First-principles data

At the LAK on r2SCAN geometries level, a Ga atom (bonded to 4 O; 3.66 Å from the defect) at an O vacancy (charge 0; the missing O was bonded to 2 In and 2 Ga; nearest metals In at 2.0 Å, Ga at 2.0 Å, Ga at 2.4 Å, In at 2.9 Å and In at 3.4 Å) in In-Ga-O in the amorphous phase (In:Ga at. ratio 1:1) (remark: such values missed their lab check; a learned potential made the glass) shows a quadrupole coupling C_Q of ⁷¹Ga of -20.2 MHz.
At the r2SCAN+rVV10 level, a top Al atom (originally bonded to 3 O) carrying 3 Cl and 1 PMe3 (the surface has 3 H on its O atoms) on amorphous Al2O3 at zero adsorbate coverage (1.11 nm^2 surface supercell) (remark: a state may be metastable; one patch of a glass that a learned potential made) shows an outward displacement of the Al atom of 1.07 Å and a number of the Al atom's remaining bonds to the surface of 2.
According to HSE06 on r2SCAN+rVV10 geometries, single-layer SnS-type SnGeSe2 with upper Ge/Se and lower Sn/Se atoms (coherent switching, fixed cell) (remark: not checked against measurements; not at this method's own saddle) has a switching barrier of 275.40 meV per 4-atom cell.
According to TASK on r2SCAN+rVV10 geometries, Mo-site-doped 2H-MoS2 (P63/mmc) with an atomic ratio Fe/(Mo + Fe) of 4.17% (7.7×10²⁰ cm⁻³) (layered bulk, q = 0 dopants in a periodic supercell, cell fixed at the host r2SCAN+rVV10 lattice, dopant site mm2, spin-orbit coupling not included) (remark: not checked against measurements; another form is close in energy, and other methods may prefer it) has an energy of the conduction valley at K relative to the valley between Γ and K (undoped host) of -0.071 eV and a change on doping in the energy of the conduction valley at K relative to the valley between Γ and K of -0.037 eV.
At the rev-vdW-DF2 level, the band of the bend of GeH bonded to three Si (2 modes per cell) at the reacting site before the step Cl* + H* → HCl(g) (at two top atoms that face each other across a trough (Ge-Cl and Ge-H)) on otherwise H-covered Si(110) (1.3 nm² cell) (remark: not checked against measurements) shows an infrared intensity (per cell, field normal to the surface) of 1.2 km/mol.
At the HSE06 level, iridium on the germanium site in zinc-blende Ge0.5Si0.5 (F-43m) (ordered cell, neutral defect with 1 unpaired spin) (remark: from a small supercell, whose images affect the defect strongly) shows an on-site force constant of Ir (softest direction) of 17.4 eV/Å², an on-site force constant of Ir (intermediate direction) of 17.4 eV/Å² and an on-site force constant of Ir (stiffest direction) of 20.1 eV/Å².
At the optB88-vdW//rev-vdW-DF2 level, the reaction Rh(EtCp)(cod)* → Rh(cyclo[CH2CH2CHCHCH2CHCHCH])(EtCp)* + H* on Rh(111) precovered with 5.7 CO per nm² (1.57 nm² cell, cod: 1,5-cyclooctadiene) (remark: the same calculation in rev-vdW-DF2 missed its lab check on clean surfaces' barriers; the barrier may be too high, as the path starts above the reactants' lowest state; any barrier to entering the layer is left out) shows an energy of the transition state relative to the gas-phase reactant of -1.84 eV.
At the RPBE//r2SCAN+rVV10 level, the ligand transfer F* + SiCl4 → Cl* + SiFCl3, which hands Cl to a top Sc atom (originally bonded to 6 F) on six-coordinated surface site of ScF3(100) (1.62 nm^2 surface supercell) (remark: r2SCAN+rVV10 missed its lab check on barriers; a more strongly bound state lies off this path) shows an overall barrier (largest rise from any state to a later one, desorption included) of 1.17 eV.
According to PBEsol, Cl-for-Si substitutional defect at the coincidence heterointerface between C54 TiSi2(001) and bcc Ta(110) (1.18 nm²/solute atom, surface cells 6:15, twist θ = 10.7°, ε(Ta) = 1.6% and 0.2%, a < b < c) (remark: the same calculation in r2SCAN missed its lab check; an idealized interface, with no sites tried inside the Ta; the conductor would break within itself first) has a Rice-Wang change in the work of separation per solute atom (negative if embrittling) (solute on the TiSi2 fracture surface) of -2.30 eV.
According to LC-ωPBE-D3(BJ)/SMD//B3LYP-D4, Ge–Ge oxidation by Br2(aq) in the Ge(GeH3)(OH)2-GeH3 cluster model of Ge (microsolvated by 3 additional waters, 1 mol/L etchant, concerted oxidation) (remark: this method missed its lab check; ωB97M-V's barriers for Ge and SiGe are far above those from measured etch rates) has a Gibbs energy barrier at 25 °C (largest rise from the reactants or any minimum reached first) of 95.2 kJ/mol and a log10 of the Eyring rate per bond in s⁻¹ (25 °C, 1 mol/L of etchant) of -3.9.
At the HSE06 level, nitrogen on the oxygen site paired with aluminum on the hafnium site in hafnium dioxide (Pca21) (charge -1, spin 1/2, on the O site with 3 Hf at a mean 2.10 Å, about C1 symmetry, nucleus: O with 3 Hf at 2.02 to 2.16 Å, 2.69 Å from the atom with the most spin) (remark: the electron may be partly the host's own) shows an isotropic ¹⁷O hyperfine coupling a of -14.7 MHz, an axial ¹⁷O hyperfine coupling b (A∥ = a + 2b) of -6.96 MHz, a quadrupole coupling eQVzz/h of ¹⁷O of 1.68 MHz, a field-gradient asymmetry η of 0.56, a net spin on the atom (in its Voronoi cell) of 0.041 electrons and a net s spin on the atom (in its PAW sphere) of 0.002 electrons.
According to rev-vdW-DF2, the band of the O-H stretch of hydrogen-bonded OH bonded to Si (one mode per cell) at the reacting site before the step O-HfCl3* + HCOOH → O-HfCl2(O2CH)* + HCl (earlier: HfCl4 binds at O-H and loses Cl as HCl) on hydroxylated (101) face of α-cristobalite SiO2 with 4.9 OH nm⁻² present as single silanols (supercell cross-section 1.6 nm²) has a mean length of the stretching bonds of 0.981 Å.
According to RPBE//r2SCAN+rVV10, the reaction GeH4(g) + NH2* → NH(GeH3)* + H2(g) (exchange with a surface group; the molecule's Ge atom gives one of its own H atoms to the leaving group, and takes the surface's) at a surface Al atom on otherwise bare AlN(10-10) (H* on an N next to the site, 1.23 nm² cell) (remark: not checked against measurements; the reference surface relaxed to a lower form; the surface rearranged as it relaxed) has an adsorption energy before reaction (negative if bound) of -0.03 eV, a reaction energy (from the separated reactants to the separated products) of 0.52 eV, a reaction energy (from the separated reactants to the adsorbed products, before desorption) of 0.48 eV and a desorption energy of the gaseous product of 0.04 eV.
At the r2SCAN+rVV10 + harmonic transition-state theory on rescaled rev-vdW-DF2 geometries and vibrations level, outward diffusion of N at the Si-terminated NbSi2(10-12) surface (1.0 N atoms/nm², from its most stable site up to 2.15 Å deep to that on the surface) (remark: not checked against measurements) shows a log10 of the rate constant in s⁻¹ (200 °C) of 6.8, a log10 of the rate constant in s⁻¹ (300 °C) of 7.9 and a log10 of the rate constant in s⁻¹ (400 °C) of 8.7.
At the PBEsol on HSE06 geometries level, tungsten on the hafnium site paired with aluminum on the zirconium site in ordered Hf0.5Zr0.5O2 (Pc) (polar orthorhombic phase, alternating Hf/Zr (001) layers, charge state -2, S = 3/2, approximately C1 symmetry) shows a net spin on all the Al atoms of 0.01 electrons, a net spin on all the Hf atoms of 0.06 electrons, a net spin on all the O atoms of 0.71 electrons, a net spin on all the W atoms of 2.01 electrons and a net spin on all the Zr atoms of 0.21 electrons.
At the r2SCAN+rVV10 level, P-doped γ-InSe (space group R3m), 6.25% P on the Se sublattice, 1.1×10²¹ cm⁻³ (bulk layered crystal, periodic array of neutral dopants, site beside 3 In (in its layer's lower half, along z), at the undoped r2SCAN+rVV10 lattice, site symmetry 3m) (remark: not checked against measurements; another form is close in energy, and other methods may prefer it) shows a linear lattice strain per dopant density of -3.56 Å³ and a theoretical change in the band gap from the dopants' lattice strain alone of -0.194 eV.
According to r2SCAN+rVV10, MoO2Cl2 on fluorine-treated anatase TiO2(001), terminal F density 4.7 nm⁻² (intact molecule, surface coverage 0.78 nm^-2) (remark: the real surface's reconstruction is left out) has a shortest bond from adsorbate Cl to surface Ti of 2.51 Å, a shortest bond from adsorbate O to surface Ti of 2.00 Å, a shortest bond from adsorbate Mo to surface O of 1.97 Å, a largest change in Mo-Cl bond length on adsorption of 0.224 Å and a largest change in Mo-O bond length on adsorption of 0.100 Å.
At the PBEsol level, Mg interface diffusion at the Cu(111) ∥ α-quartz SiO2(0001) CSL interface (O-terminated) (4:1 lattice match, 0° rotation, strains of 2.8% and 2.8% in SiO2) (remark: the same calculation in r2SCAN missed its lab check; an idealized interface; the defect probably lies lower away from the interface; may depend on the cell's width) shows an activation energy including any defect formation (along [1-21]) of 2.04 eV, an activation energy in the easiest direction minus the bulk's of 0.01 eV and an activation energy in the easiest direction minus the bulk's, plus the segregation energy of -3.17 eV.
According to transition-state theory on PBEsol, a single W adatom on 1 ML pseudomorphic Ir/Cu(111) (remark: not checked against measurements; the adatom is metastable, as it's lower once it enters or rearranges the surface; the adatom is partly embedded, or the surface buckles under it; the added element's arrangement is assumed; the prefactor is assumed, and may be tenfold off) has a rate per path of exchange with a surface atom (25 °C) of 11 s⁻¹, a rate per path of exchange with a surface atom (100 °C) of 3100 s⁻¹, a rate per path of exchange with a surface atom (250 °C) of 2.2e+06 s⁻¹ and a rate per path of exchange with a surface atom (400 °C) of 8.6e+07 s⁻¹.
According to LAK on r2SCAN geometries, an O atom (bonded to 2 Ga and 2 Zn; 3.07 Å from the defect) at an O vacancy (charge +2; the missing O was bonded to 2 Ga and 2 Zn; nearest metals Ga at 2.2 Å, Zn at 2.4 Å, Ga at 2.4 Å, Zn at 2.7 Å and Zn at 2.8 Å) in Ga-Zn-O in the amorphous phase (Ga:Zn at. ratio 2:1) (remark: such values missed their lab check; a learned potential made the glass) has a quadrupole coupling C_Q of ¹⁷O of -1.63 MHz.
At the r2SCAN level, an O atom (of a hydroxyl; neighbours In at 2.08 Å (which has 5 O), In at 2.32 Å (6 O), In at 2.39 Å (6 O); H at 1.013 Å; 1.01 Å from the defect) at interstitial H (charge +1; as a hydroxyl; nearest metals Zn at 2.5 Å, In at 2.6 Å, In at 2.6 Å, In at 2.7 Å and In at 3.1 Å) in In-Zn-O in the amorphous phase (In:Zn at. ratio 1:1) (remark: such values missed their lab check; a learned potential made the glass; includes a lasting rearrangement of the glass) shows a quadrupole coupling C_Q of ¹⁷O of 3.84 MHz and a field-gradient asymmetry η of 0.67.
At the RPBE//r2SCAN+rVV10 level, the reaction Si3H8(g) → SiH(SiH3)2* + H* (dissociative adsorption; SiH(SiH3)2 goes to the Sn atom and H to the Ge atom) at neighbouring atoms of two dimers in one row (bare Ge and bare Sn) on clean Ge(001)-(2×1) (periodic surface cell, 2.56 nm²) (remark: r2SCAN+rVV10 missed its lab check on barriers; a state with two lone dangling bonds may have a lower, spin-polarized form) shows an activation barrier (from the adsorbed state) of 0.38 eV, a transition-state energy (relative to the separated reactants) of 0.89 eV, a reverse barrier of 1.09 eV and an overall barrier (largest rise from any state to a later one) of 0.89 eV.
At the rev-vdW-DF2//r2SCAN+rVV10 level, the etch step (*N)2(*NH)SiH + HF(g) → (*N)2SiHF···*NH2 (HF adding across the Si-N back bond (to *NH)) on β-Si3N4(0001) surface with 6.0 NH2 groups and 6.0 NH groups per nm² (supercell cross-section 1.50 nm²) (remark: not checked against measurements) shows an adsorption energy before reaction (negative if bound) of -0.77 eV.
At the r2SCAN on r2SCAN+rVV10 geometries level, one Ne atom in amorphous-phase Ga2O3 (lowest-energy interstitial site of one cell, centre 2.41 Å from the nearest pristine host atom, shortest contact with the host Ne···O 2.54 Å) (remark: not checked against measurements; a learned potential made the glass) shows a solution energy (from the free gas, negative if bound) of 0.26 eV.
At the r2SCAN molecular dynamics level, one impact of a neutral 25 eV He atom on clean W(100) (incidence along the surface normal, lateral distance 1.45 Å to an W atom at the top and 1.35 Å to an W atom 1.5 Å below the top, slab temperature 0 K) (remark: not checked against measurements; a longer run might end differently; one trajectory, not a mean) shows a relaxed depth of the He that stays (below the host's highest atom, negative above it) of 3.0 Å, a distance from the He that stays to the nearest W atom (after relaxing) of 1.83 Å and a number of the slab's bonds left broken (between the atoms that remain, after relaxing) of 0.00.
According to r2SCAN, beryllium on the yttrium site in Y3Al5O12 garnet has a unpaired electrons (charge +1) of 0.0, a unpaired electrons (charge 0) of 1 and a unpaired electrons (charge -1) of 0.0.
At the rev-vdW-DF2 level, the O adatom on the Sc-terminated ScSi(010) surface (lattice axes ordered c < a < b, 1.7 O/nm², energetically most favourable site) shows a height of O above the clean surface's top atoms of 1.56 Å, a distance from O to the nearest Sc of 1.94 Å and a Bader charge of O of -1.20 e.
At the r2SCAN level, N at a vacancy trap on the Ta sublattice of tantalum hemicarbide (P-3m1) (N in V_Ta (5 Ta, 1 C nearby), displaced host C, solution energy with vacancy formation, μ_N from N2(g), μ_Ta = elemental Ta) (remark: not checked against measurements) shows a solution energy (without zero-point energy) of 2.97 eV and a solution energy (with zero-point energy) of 3.00 eV.
According to HSE06+rVV10 on r2SCAN+rVV10 geometries, one V atom on free-standing monolayer 1T-HfSe2 with one Se vacancy in the upper face (where it lands from above, in a periodic sheet of 47 atoms) has a highest filled level relative to the vacuum (on the atom's side) of -4.83 eV and a lowest empty level relative to the vacuum (on the atom's side) of -4.58 eV.
According to HSE06, an interstitial H atom near the interface of an Al2O3 layer on Ge(001) (0.7 Å into the amorphous Al2O3 from interface 1, the upper (001) face of Ge against Al2O3, bonded to 1 O at charge +1, bonded to 1 O at charge -1) (remark: one site in one model; includes a wider rearrangement of the stack; the H stays a proton, with its electrons on the stack's own atoms; its depth differs with its charge; this method missed its lab check) has a transition level above valence band of Ge (+1/-1) of 0.40 eV, a transition level below conduction band of Ge (+1/-1) of 0.27 eV, a transition level above valence band of amorphous Al2O3 (+1/-1) of 2.68 eV and a transition level below conduction band of amorphous Al2O3 (+1/-1) of 2.76 eV.
At the HSE06 on r2SCAN+rVV10 geometries level, HfO2:(Mg,Ta) in the polar Pca2₁ phase, on 6.25% and 12.5% of cation sites respectively (σ = 0, one Hf26Ta4Mg2O64 SQS supercell, coherent polarization reversal with polar/spacer layer exchange) shows a theoretical band gap (at the transition state) of 5.52 eV.
According to DD-r2SCAN, titanium on the gallium site in CuAu-I ordered In0.5Ga0.5As (P-4m2) (total magnetic moment 0 μB for q = +1 and 1 μB for q = 0) has a transition level above valence band (+1/0) of 0.33 eV and a transition level below conduction band (+1/0) of 0.32 eV.